With AM05, we obtain for K3Mo2O7I (P63/mmc) a mh* (harmonic average over directions) of 5.715 mₑ.
Calculations on Zn3SSeTe (P3m1) (+1.5% biaxial strain in the (0001) plane) with GLLB-SC yield a mh* (harmonic average over directions) of 0.263 mₑ.
With PBEsol, we obtain for PbSi5C6 (P31m) a mh* (harmonic average over directions) of 0.647 mₑ, an isotropic shear modulus μ (Hill approximation) of 155.2 GPa, an isotropic Young's modulus in the Voigt–Reuss–Hill (VRH) scheme of 369.3 GPa, an elastic modulus C11 of 427.5 GPa and an elastic modulus C12 of 102.8 GPa.
Calculations on HfZr2O6 (Immm) (at 1.5 GPa) with PBEsol (remark: doubtful) yield a mh* (harmonic average over directions) of 0.702 mₑ.
Calculations on Sr2LaRuO6 (R-3) ((11-20)-plane biaxial strain: +3%) with PBEsol (remark: doubtful: the gap is so narrow that the bands may be inverted) yield a mh* (harmonic average over directions) of 2.835 mₑ.
Calculations on ordered Sn0.5Ge0.25Si0.25O2 (P3m1) with PBEsol yield a mh* (harmonic average over directions) of 2.575 mₑ.
With rVV10, we obtain for CaGeMoO6 (P312) (with the lattice vectors of SrGeMoO6) (remark: doubtful) a mh* (harmonic average over directions) of 2.827 mₑ.
Calculations on In4AlGaN6 (Cm) with PBE yield a mh* (harmonic average over directions) of 0.157 mₑ.
Calculations on YNbO4 (P-4m2) (at 12 GPa) with PBEsol yield a mh* (harmonic average over directions) of 1.294 mₑ.
With vdW-DF-cx, we obtain for Sr2BiTaO6 (R-3) a mh* (harmonic average over directions) of 0.498 mₑ.
With PBE+D3(BJ), we obtain for ordered In0.5Ga0.5S (R3m) a mh* (harmonic average over directions) of 0.302 mₑ, an isotropic shear modulus μ (Hill approximation) of 19.90 GPa, an isotropic Young's modulus in the Voigt–Reuss–Hill (VRH) scheme of 49.58 GPa, an elastic modulus C11 of 90.83 GPa and an elastic modulus C12 of 27.05 GPa.
With PBE+D3(BJ), we obtain for SnGe4SiN8 (Pm) (-2.4% uniaxial strain along [100]) (remark: doubtful) a mh* (harmonic average over directions) of 1.966 mₑ.